Calculated properties

Crystal; Space group; Case; Method; Remark; Surface energy σ [J m-2]
sodium zirconium sulfide (NaZrS2); R-3m; (11-20) slab, 3.6 Å thick; HSE06; doubtful: it includes the strain energy of another functional's geometry; 0.7
Mg-Rh-In compound MgRh3In2; P-3m1; (11-20) slab, 8.9 Å thick; PBEsol; -; 1.7